crystal, system, theory, remark, activation energy from the adsorbed reactant [eV]
"loss of one O atom from adsorbed MoOCl₄ to the Mo(110) surface, leaving MoCl₄* and O*, at a CO precoverage of 10.7 per nm²", A = 1.12 nm², RPBE//rev-vdW-DF2, "a pose with a barely broken bond is lower; an adsorbed state may be short-lived; it may split as it lands; the layer rearranges into a higher form than its reference, and a lower one may exist; only an estimate, as no saddle converged; the reactant is unbound in this method, so this means little", 2.50